Computed values

Within PBEsol on HSE06 geometries, a Ti-for-Hf substitution (TiHf) in HfZrO₄ (Pc, No. 7) (polar orthorhombic phase, Hf and Zr in alternate (001) planes, charge +1, spin 1/2, about C1 symmetry, nucleus: Zr with 7 O at 2.03 to 2.29 Å, 2.29 Å from the atom with the most spin) (remark: hardly checked against measurements for such a metal; a lower, rearranged state exists; the isotropic part lacks core polarization) is found to have an axial hyperfine parameter b of ⁹¹Zr (defined by A∥ = a + 2b) of -0.73 MHz. A Zr vacancy defect (VZr) in ZrSiO₄ (I4₁/amd, No. 141) (charge -3, spin 1/2, about Cs symmetry, nucleus: Zr with 8 O at 2.10 to 2.31 Å, 4.22 Å from the atom with the most spin) was studied in PBEsol on HSE06 geometries (remark: this charge is never the stable one; the state is in doubt; the isotropic part lacks core polarization), where its axial hyperfine parameter b of ⁹¹Zr (defined by A∥ = a + 2b) equals -0.18 MHz. C on O's site next to a vacancy of O in monoclinic ZrO2 (P21/c) (charge -1, spin 1/2, on the O site with 4 Zr at a mean 2.21 Å and the O site with 3 Zr at a mean 2.09 Å, about C1 symmetry, nucleus: Zr with 5 O at 2.11 to 2.20 Å and 1 C at 2.12 Å, 4.15 Å from the atom with the most spin) was studied in PBEsol on HSE06 geometries (remark: hardly checked against measurements for such a metal; the orbital term is left out, and may be large; the isotropic part lacks core polarization), where its axial hyperfine parameter b of ⁹¹Zr (defined by A∥ = a + 2b) equals -5.74 MHz. A Zr-for-Si substitution (ZrSi) in quartz (SiO₂) (P3₂21, No. 154) (charge -1, spin 1/2, about C2 symmetry, nucleus: Zr with 4 O at 2.00 to 2.02 Å, part of the defect and with the most spin) was studied in PBEsol on HSE06 geometries (remark: hardly checked against measurements for such a metal; a lower, rearranged state exists; the orbital term is left out, and may be large; the isotropic part lacks core polarization), where its axial hyperfine parameter b of ⁹¹Zr (defined by A∥ = a + 2b) equals -8.62 MHz.